crystal & symmetry & system & functional & remark & a$_{iso}$(⁹¹Zr) [MHz] \\
\hline
monoclinic zirconia & - & H-H pair (H$_{\mathrm{i}}$–H$_{\mathrm{i}}$), charge -1, spin 1/2, about C1 symmetry, nucleus: Zr with 7 O at 2.06 to 2.28 Å, 3.32 Å from the atom with the most spin & r²SCAN on HSE06 geometries & hardly checked against measurements for such a metal; this charge is never the stable one; much of the isotropic part may be the PAW potential's error; the isotropic part is numerically unsure by about 3 MHz; the orbital term is left out, and may be large; the isotropic part lacks core polarization; in a test radical the isotropic part was over 25% off the all-electron value & 7.46 \\
monoclinic ordered Hf$_{0.5}$Zr$_{0.5}$O$_{2}$ & Pc & substitutional Ga impurity at the Hf site, polar orthorhombic phase, Hf and Zr in alternate (001) planes, charge +1, spin 1, about C1 symmetry, nucleus: Zr with 7 O at 2.02 to 2.35 Å, 2.35 Å from the atom with the most spin & r²SCAN on HSE06 geometries & a lower, rearranged state exists; the isotropic part is numerically unsure by about 3 MHz; the isotropic part lacks core polarization; in a test radical the isotropic part was over 25% off the all-electron value & 4.43 \\